crystal, symmetry, functional, vibrational free energy F_vib at T = 50 K [meV atom⁻¹], vibrational free energy F_vib at T = 100 K [meV atom⁻¹], vibrational free energy F_vib at T = 200 K [meV atom⁻¹], vibrational free energy F_vib at T = 298 K [meV atom⁻¹], vibrational free energy F_vib at T = 600 K [meV atom⁻¹], vibrational free energy F_vib at T = 1000 K [meV atom⁻¹]
B1 F4 Ga1, Pnma, r2SCAN, 69, 63, 44, 17, -101, -311